Calculated properties

BeMg3Te3S (space group Cm) by GGA-PBEsol => ΔH_f -0.82 eV per atom
BeMg2ZnTe4 (space group P-42m) by GGA-PBEsol => ΔH_f -0.56 eV per atom
RbMgAsBr6 (space group P312) by GGA-PBEsol => ΔH_f -1.23 eV per atom
ordered Si0.5Ge0.5 (space group Imm2) by HSE06 hybrid DFT (remark: doubtful: it includes the strain energy of another functional's geometry) => ΔH_f 0.01 eV per atom
CsRbLi2BrCl3 (space group Cm) by rSCAN (remark: doubtful: it includes the strain energy of another functional's geometry) => ΔH_f -2.08 eV per atom
Y4MgZn (space group P4/mmm) by OFR2 => ΔH_f -0.14 eV per atom
BaCaS2O8 (space group R-3) by RPA@r²SCAN => ΔH_f -2.41 eV per atom
K2In2As2O (space group C2/m) by MS2 (remark: doubtful: it includes the strain energy of another functional's geometry) => ΔH_f -0.79 eV per atom
VMo (space group Imma) by GGA-PBEsol => ΔH_f -0.13 eV per atom
Na3LiTe2 (space group P-4m2) by HSE06 hybrid DFT => ΔH_f -1.05 eV per atom
ordered Cs1.5Li1.5P (space group R-3m) by PET-OMat-S (machine-learned potential) => ΔH_f -0.43 eV per atom
CaCuAgSi2 (space group I-4m2) by r2SCAN meta-GGA => ΔH_f -0.33 eV per atom
Ba2Mg3Ga (space group R-3m) by SevenNet-0 (machine-learned potential) => ΔH_f -0.19 eV per atom
Sc2NiAl (space group P4/mmm) by LAK (remark: doubtful: it includes the strain energy of another functional's geometry) => ΔH_f -0.44 eV per atom
Rb2LaBiSe4 (space group P2/m) by WC => ΔH_f -1.40 eV per atom
Ag2Sb (space group Fm-3m) by GGA-PBEsol => ΔH_f 0.13 eV per atom
dicesium pentafluoroaluminate (space group P4/mmm) by HSE06 hybrid DFT => ΔH_f -3.36 eV per atom
BaMn2PAs (space group I4mm) by r2SCAN meta-GGA (remark: doubtful) => ΔH_f -0.75 eV per atom
ScCu2 (space group P6/mmm) by r2SCAN meta-GGA => ΔH_f -0.20 eV per atom
lithium hexachlorozirconate (space group R-3) by SG4 (remark: doubtful: it includes the strain energy of another functional's geometry) => ΔH_f -1.79 eV per atom
Y4AgAl3 (space group I4/mmm) by r2SCAN meta-GGA => ΔH_f -0.43 eV per atom
CsRbMg2P2 (space group P4mm) by PBEsol+D3(BJ) (remark: doubtful: it includes the strain energy of another functional's geometry) => ΔH_f -0.68 eV per atom
MgYCuGa (space group F-43m) by DFT-LDA => ΔH_f -0.40 eV per atom
Pd2Ni2GeSi (space group P4mm) by WC => ΔH_f -0.57 eV per atom